When RhTiTaO6 (space group P42nm) is calculated with r2SCAN+U, the theoretical density is 7.20 g/cm^3 and the energy relative to competing phases is 15 meV atom⁻¹.
When Bi4Ni2O9 (space group P21/c) is calculated with DFT (r2SCAN), the theoretical density is 9.39 g/cm^3, the energy relative to competing phases is 72 meV atom⁻¹ and the atomization energy per atom is 4.07 eV/atom.
We ran DFT (r2SCAN) on K2Au (space group I4/mcm) and found that its theoretical density is 3.76 g/cm^3, its energy relative to competing phases is 37 meV atom⁻¹, its atomization energy per atom is 1.91 eV/atom and its DOS(EF) is 0.42 per eV per atom.
When TmOI (space group P4/nmm) is calculated with r2SCAN+rVV10, the theoretical density is 7.64 g/cm^3 and the energy relative to competing phases is -123 meV atom⁻¹.